Crystal & Symmetry & Case & Method & Remark & Result \\
\hline
ordered CdSe$_{0.5}$S$_{0.5}$ & Pmn2$_1$ & (100)-oriented surface, t$_{film}$ = 6.4 Å & DFT-PBE & - & conduction band minimum below the vacuum level 4.2 eV \\
titanium oxybromide & - & platinum at the titanium position (PtTi) in a sheet, 12.5% Pt-doped & DFT (r2SCAN) & doubtful: the average over energy may be far from the value at the Fermi level itself, and can even change the other way & density of states within about 0.4 eV of the Fermi energy 0.443 states/eV per atom \\
TaMoSSe3 & P3m1 & neutral Se vacancy (site 2 of 3), 24-atom cell, from the pure elements & PET-OMAD-S (machine-learned potential) & doubtful: it includes the strain energy of another functional's geometry & ΔE$_f$ 2.7 eV \\
silicon dicarbide & P$\bar{3}$m1 & (11$\bar{2}$0)-oriented surface, t$_{film}$ = 5.8 Å & PET-MAD-S 1.6 (machine-learned potential) & - & surface formation energy 1.3 J/m^2 \\